Simulation summary

According to r²SCAN + SOC, vanadium tin germanide (V₆SnGe) (Amm2) has a magnetocrystalline anisotropy coefficient of 0.14 MJ/m³, a magnetocrystalline anisotropy energy of 0.017 meV per magnetic atom, an anisotropy field B_a of 1.8 T, a magnetic hardness parameter κ of 2.12 and an upper limit of the energy product of 8 kJ/m³.

According to r²SCAN+rVV10 with HSE06 band edges, P42/nmc HgI2(001) on Fm-3m PbSe(100) (remark: this method missed its lab check) has a conduction band step from PbSe to HgI₂ of -0.04 eV.

At the r²SCAN with HSE06 band edges level, a germanium-on-nitrogen antisite in Ge₂ON₂ (Cmc2₁) (equilibrated with the crystal's decomposition phases) shows a defect formation energy at the valence band maximum (q = +2) of 0.52 eV.

At the r²SCAN+rVV10 level, F-43m GaAs(100) on P-4m2 AlGaAs2(001) [zincblende (100)], fit 4 shows a work of separation of 2.57 J/m^2.

According to DFT-r2SCAN, Ba2MgPuO6 (Fm-3m) has an absolute local spin moment on Pu including SOC of 0.21 μ_B.

According to r²SCAN+rVV10, calcium iridium bromide (CaIrBr₆) (C2/m) has a computed E_g (with SOC) of 0.31 eV.

At the DFT-r2SCAN level, Mn₂YLaSi₂C (Cm) shows a Curie transition temperature of 513 K and a T_ord (mean field) of 975 K.

At the r²SCAN + SOC level, MnPd₄Pt intermetallic (Cmmm) shows a Mn orbital magnetic moment (spin quantization axis along b) of 0.019 μ_B, a Pt orbital magnetic moment (spin quantization axis along b) of 0.060 μ_B, a local orbital moment on Mn for spin quantisation along the a axis of 0.019 μ_B and a local orbital moment on Pt for spin quantisation along the a axis of 0.118 μ_B.

According to r²SCAN+rVV10 with HSE06 band edges, P2₁/c bismuth oxide (010) on P2/c yttrium tantalate (001) (remark: this method missed its lab check) has a conduction band step from YTaO₄ to Bi₂O₃ of -1.35 eV.

At the DFT-r2SCAN level, Sr2Ca2IrO6 (C2) shows an electric field gradient V_zz at Ir of -29.1 ×10²¹ V/m², an EFG asymmetry parameter η at the Ir site of 0.48, a magnitude of C_Q(Ir) of 574 MHz and a highest Ir NQR frequency of 298 MHz.

According to DFT-r2SCAN, lutetium metaphosphate (Cc) (at a temperature of 300 K) has a phonon frequency below which 50% of the heat is carried for a grain size of 100 nm of 46 cm^-1 and a phonon frequency below which 90% of the heat is carried for a grain size of 100 nm of 427 cm^-1.

According to r²SCAN + SOC, Co₂Pt₃Zn intermetallic (P4/mmm) has a magnetocrystalline anisotropy coefficient of 2.06 MJ/m³, a magnetocrystalline anisotropy energy of 0.53 meV per magnetic atom, an anisotropy field B_a of 7.5 T, a magnetic hardness parameter κ of 2.32 and an upper limit of the energy product of 96 kJ/m³.

At the DFT-r2SCAN level, Gd₂RuPt intermetallic (P4/mmm) shows an electric field gradient V_zz at Pt of -12.4 ×10²¹ V/m² and an EFG asymmetry parameter η at the Pt site of 0.00.

At the DFT-r2SCAN level, La₅Co₂Ni intermetallic (I4/mcm) shows a mean Co spin magnetic moment including the spin polarization it induces of 1.06 μ_B.

At the DFT-r2SCAN level, strontium fluoride (SrF₃) (Cmcm) shows a spin splitting between the valence band edges of 0.15 eV and an onset of opposite-spin states above the bottom of the conduction band of 6.99 eV.

At the HSE06 + SOC level, holes in gallia (Pbcn) shows a peak τ-scaled power factor σS²/τ at 300 K of 41 ×10¹⁰ W/(m K² s), a peak τ-scaled power factor σS²/τ at 600 K of 51 ×10¹⁰ W/(m K² s) and a peak τ-scaled power factor σS²/τ at 900 K of 51 ×10¹⁰ W/(m K² s).